DFT results

* Ge2CO6 in C2, +4.5% shear strain between [010] and [100]: WC mean electron effective mass 0.55 electron masses
* Bi2Te2Se, two-dimensional (2D) nanosheet, +0.8% biaxial strain in its plane: PBEsol+D3(BJ) mean electron effective mass 0.09 electron masses
* InGa4YN6 in P3m1: rev-vdW-DF2 mean electron effective mass 0.14 electron masses
* HfSn2SiO8 in Cmmm, +3% biaxial strain in the (001) plane: DFT (PBEsol) mean electron effective mass 0.28 electron masses
* CdSc2O4 (cadmium scandium oxide) in I-4: r2SCAN meta-GGA mean electron effective mass 0.60 electron masses
* SnGeSi6O16 in C2, +2% biaxial strain in the (010) plane: DFT (PBEsol) mean electron effective mass 0.84 electron masses
* Na2SiO3 in Cmc2_1, +2% biaxial strain in the (010) plane: r²SCAN+D4 mean electron effective mass 0.47 electron masses
* GaAl7As4Sb4 in Cm: DFT (PBEsol) mean electron effective mass 0.12 electron masses
* 14H-SiC in P3m1, +1.6% uniaxial strain along [1-100]: r2SCAN meta-GGA mean electron effective mass 0.45 electron masses [experiment: unstrained SiC (6H, P63mc): electron mass 0.69 m_e]
* YTaO4 (yttrium tantalum oxide) in P2_1: DFT (PBEsol) mean electron effective mass 1.38 electron masses
* cubic KNbO3, -1.6% uniaxial strain along [111]: DFT (PBE) (remark: doubtful: the result may have an error that comes from the set-up or the analysis) mean electron effective mass 0.40 electron masses
* Sc2LuAlO6 (scandium lutetium aluminum oxide) in R3: DFT (PBE) mean electron effective mass 1.98 electron masses
* MgCdZn4O6 (magnesium cadmium zinc oxide) in Cm: PBE+D3(BJ) mean electron effective mass 0.15 electron masses
* AgTaO3 in R-3c: DFT (PBEsol) mean electron effective mass 0.46 electron masses
* β-GeBr4, at 2 GPa: revTPSS (remark: doubtful) mean electron effective mass 0.75 electron masses
* Ge3Si3N8 in R3, -4.5% biaxial strain in the (0001) plane: DFT (PBEsol) mean electron effective mass 0.39 electron masses